DFT results

| formula | space group | method | ΔHf [eV/atom] |
|---|---|---|---|
| LaO5Tc | I4_1/amd, No. 141 | r2SCAN | -2.31 |